Calculated properties

PET-OMat-S (machine-learned potential) predicts that wurtzite CdS has an E − E(R3m, form 1) of -0.55 meV atom⁻¹.
MACE-MPA-0 (machine-learned potential) predicts that 4H-ZnS (P6$_3$mc, #186) (started as P63mc) has an E − E(R3m, form 1) of 1.02 meV atom⁻¹.